Q: What does r2SCAN give for CrU2S6 in P21/c?
A: The band centre from the Fermi level (filled shells, S 3p) is -2.90 eV.

Task: estimate the r2SCAN result for Y8CP3S4 in R-3m, no. 166.
Answer: band centre from the Fermi level (filled shells, S 3p) -4.94 eV

Task: estimate the r2SCAN result for Y6NiSe3S2 in C2/m.
Answer: band centre from the Fermi level (filled shells, S 3p) -5.09 eV

Q: What does r2SCAN give for InPtS in Pmn2_1, no. 31?
A: The band centre from the Fermi level (filled shells, S 3p) is -4.61 eV.

Task: estimate the r2SCAN+rVV10 result for NaCl-type gadolinium monobismuthide.
Answer: band centre from the Fermi level (filled shells, Bi 6p) -2.16 eV

Q: What does r2SCAN+rVV10 give for BaInBi2 in P4/mmm?
A: The band centre from the Fermi level (filled shells, Bi 6s) is -10.61 eV, the electrons per atom (filled shells, Bi 6p) is 3.5 and the band centre from the Fermi level (filled shells, Bi 6p) is -2.17 eV.

Q: What does r2SCAN+rVV10 give for Tl4K3I8 in C2/m, no. 12?
A: The band centre from the Fermi level (filled shells, I 5p) is -1.71 eV.

Q: What does r2SCAN give for SnZr4C2Te in P-6m2, no. 187?
A: The band centre from the Fermi level (filled shells, C 2p) is -3.44 eV, the electrons per atom (filled shells, Te 5s) is 1.7, the band centre from the Fermi level (filled shells, Te 5s) is -12.56 eV, the electrons per atom (filled shells, Te 5p) is 4.4 and the band centre from the Fermi level (filled shells, Te 5p) is -4.23 eV.

Q: What does r2SCAN+rVV10 give for PtY8As3Te4 in R-3m, no. 166?
A: The band centre from the Fermi level (filled shells, As 4p) is -3.11 eV, the electrons per atom (filled shells, Te 5s) is 1.6, the band centre from the Fermi level (filled shells, Te 5s) is -12.29 eV, the electrons per atom (filled shells, Te 5p) is 4.6 and the band centre from the Fermi level (filled shells, Te 5p) is -3.89 eV.

Task: estimate the r2SCAN+rVV10 result for CuLa2Te4 in P2_1, no. 4.
Answer: band centre from the Fermi level (filled shells, Te 5s) -11.52 eV, electrons per atom (filled shells, Te 5p) 4.4 and band centre from the Fermi level (filled shells, Te 5p) -3.13 eV

Task: estimate the r2SCAN+rVV10 result for PtLa4AsTe2 in P2/m, no. 10.
Answer: band centre from the Fermi level (filled shells, Te 5p) -3.39 eV

Q: What does r2SCAN give for AcFePH in P4/nmm?
A: The band centre from the Fermi level (filled shells, P 3p) is -3.81 eV, the electrons per atom (filled shells, H 1s) is 1.1 and the band centre from the Fermi level (filled shells, H 1s) is -4.32 eV.

Task: estimate the r2SCAN+rVV10 result for La8Sb3Te4S in R-3m, no. 166.
Answer: band centre from the Fermi level (filled shells, S 3p) -4.49 eV

Q: What does r2SCAN give for CuY8Se4S3 in R-3m, no. 166?
A: The band centre from the Fermi level (filled shells, S 3p) is -5.47 eV.

Q: What does r2SCAN give for Y2CTe in R-3m, no. 166?
A: The band centre from the Fermi level (filled shells, Te 5p) is -3.06 eV.

Task: estimate the r2SCAN+rVV10 result for Y4BiPSe2 in P2/m.
Answer: band centre from the Fermi level (filled shells, P 3p) -3.39 eV, electrons per atom (filled shells, Se 4p) 4.7 and band centre from the Fermi level (filled shells, Se 4p) -4.82 eV